Computed values

Formula & Case & Functional & Remark & Transition-state energy (relative to the separated reactants) [eV] & Activation barrier (from the adsorbed state) [eV] & Shift of the transition-state energy by the inhibitor (inhibited less uninhibited surface, each at its best site) [eV] \\
\hline
amorphous SiO2 with 4.1 OH per nm² & reaction O-H* + RuCp2 → O-Ru(C5H5)* + CpH (RuCp2 = bis(cyclopentadienyl)ruthenium) at a full inhibitor layer of butylphosphonic acid (bound by BuPO3H2 + OH* → PC4H10O3* + H2O; 3.4 per nm²), less one molecule per cell,, 1.45 nm² cell & r2SCAN+rVV10 & not checked against measurements; an unconfirmed saddle; one patch of a glass that a learned potential made; the slab has a lower form & 1.41 & 2.31 & 0.83 \\